Calculations on orthorhombic CsNdNb2O7 (No. 26) with hybrid DFT (HSE06) (remark: 4f levels left out) yield a theoretical direct band gap of 4.11 eV.

Calculations on orthorhombic GaCrSe3 (No. 36) with r²SCAN+rVV10 yield a net magnetic moment μ of 0.00 μB/atom.

Calculations on monoclinic RbNdSiSe4 (No. 11) with hybrid DFT (HSE06) (remark: 4f levels left out) yield a theoretical energy gap of 2.75 eV.

Calculations on monoclinic Tl2PuSe3 (No. 12) with r²SCAN+rVV10 yield a shortest Pu–Se distance of 2.81 Å and a shortest Tl–Se distance of 3.12 Å.

Calculations on orthorhombic Cu2FeO4 (No. 74) with r²SCAN+U yield an elastic stiffness C44 of 71.6 GPa, an elastic stiffness C55 of 67.3 GPa and an elastic stiffness C66 of 65.2 GPa.

With DFT (r2SCAN), we obtain for Pd4SnTe (Cmcm) an interband imaginary permittivity ε″ at 3 eV of 11 and an interband imaginary permittivity ε″ at 5 eV of 7.1.

With DFT (r2SCAN), we obtain for orthorhombic silver(I) telluride (No. 19) an elastic stiffness C44 of 14.6 GPa, an elastic stiffness C55 of 16.3 GPa and an elastic stiffness C66 of 12.9 GPa.

With DFT (r2SCAN), we obtain for monoclinic Ti2V2C3 (No. 12) a lightness (L*) of 75, a redness (a*) of 0.00, a CIELAB b* of 1 and a C* of 1.

Calculations on triclinic C18H14BrNO2 (No. 2) with r²SCAN+rVV10 yield a shortest C–H distance of 1.08 Å, a shortest C–N distance of 1.30 Å, a shortest C–O distance of 1.32 Å, a minimum C–C interatomic distance of 1.35 Å and a shortest C–Br distance of 1.90 Å.

With r²SCAN+U+rVV10, we obtain for trigonal NiFe2Br6Cl2 (No. 147) a saturation magnetisation μ_0M_s of 0.29 T.

Calculations on monoclinic LaZrTaN3 (No. 11) with DFT (r2SCAN) yield an atomic volume of 13.3 Å³ per atom.

With r²SCAN+rVV10, we obtain for triclinic C11H9F3N4O7S (No. 2) a S-site Vzz of 3.34 ×10²¹ V/m², an electric field gradient asymmetry η at the sulfur nucleus of 0.16, a S quadrupolar coupling magnitude of 5.61 MHz and a highest NQR transition frequency for S of 2.82 MHz.

With r²SCAN+U, we obtain for RbK2VF6 (P21/c) an electron density-of-states effective mass of 27 mₑ, an effective density of states in the conduction band at 300 K of 3.5e+21 per cm³, an energy separation to the next conduction band of the same spin of 0.00 eV, an energy distance to the bottom of the conduction band of opposite spin of 1.24 eV, a hole DOS effective mass of 27 mₑ and a valence-band effective DOS at 300 K of 3.6e+21 per cm³.

Calculations on rhombohedral MgV4S8 (No. 166) with DFT (r2SCAN) yield a shortest V–S distance of 2.37 Å and a shortest Mg–S distance of 2.56 Å.

Calculations on MgGa5 (Cm) with DFT (r2SCAN) yield an ε1 at 633 nm of -50 and an Im(ε) at 633 nm of 27.

With DFT (r2SCAN), we obtain for orthorhombic Sr2Rh2Al (No. 71) a formation enthalpy of -0.53 eV/atom.

With DFT (r2SCAN), we obtain for tetragonal La2Sc2Si2O (No. 139) an average interband contribution to Im(ε) in the 800–2500 nm range of 17.

With DFT (r2SCAN), we obtain for cubic MoMnRhGe (No. 216) an interband imaginary permittivity ε″ at 0.5 eV of 21, an interband imaginary permittivity ε″ at 0.75 eV of 17, an interband imaginary permittivity ε″ at 1 eV of 22, an interband imaginary permittivity ε″ at 1.25 eV of 17, an interband imaginary permittivity ε″ at 1.5 eV of 23 and an interband imaginary permittivity ε″ at 2 eV of 28.

With DFT (r2SCAN), we obtain for tetragonal Sc3Mg2Ag (No. 123) an elastic shear modulus of 32.1 GPa, an E of 81.8 GPa, a ν of 0.27, a mass density of 3.65 g/cc, a bulk modulus of elasticity of 59.5 GPa and a universal elastic anisotropy index of 2.3.

Calculations on tetragonal Ba2Ag4InGa3 (No. 115) with DFT (r2SCAN) yield a mean Bader charge on barium atoms of 1.28 e, a mean Bader charge on silver atoms of -0.59 e, a mean Bader charge on indium atoms of 0.04 e and a mean Bader charge on gallium atoms of -0.08 e.

With DFT (r2SCAN), we obtain for tetragonal Zr8Pd3Cu (No. 123) a ρλ along the worst axis of 24.4 ×10⁻¹⁶ Ω m².

With DFT (r2SCAN), we obtain for tetragonal SrMgAgGe2 (No. 119) a Ge quadrupolar coupling magnitude of 34.7 MHz and a highest NQR transition frequency for Ge of 5.58 MHz.

With r²SCAN+rVV10, we obtain for rhombohedral K4La3YS8 (No. 166) an electron occupation of the 3p subshell per potassium atom of 6.0, a potassium 3p band centre (filled states only, valence band top at zero) of -12.44 eV, an electron occupation of the 5d subshell per lanthanum atom of 1.7, an electron occupation of the 4f subshell per lanthanum atom of 0.2, a lanthanum 4f band centre (filled states only, valence band top at zero) of -0.61 eV and an electron occupation of the 4d subshell per yttrium atom of 1.7.

Calculations on orthorhombic C2H6N2O (No. 19) with r²SCAN + spin-orbit coupling yield an electronic band gap at the r2SCAN+SOC level of 5.64 eV.